Calculated properties

| Formula | Case | Functional | Remark | Solution energy (relative to the free gas, negative if bound) [eV] | Change in zero-point energy on dissolution [eV] |
|---|---|---|---|---|---|
| a-SiO<sub>2</sub> | one N2 molecule, lowest-energy site in one cell, centered 3.4 Å from the nearest atom of the pristine glass, shortest contact N–O 3.27 Å | r²SCAN+rVV10 | not checked against measurements; a learned potential made the glass | -0.31 | 0.02 |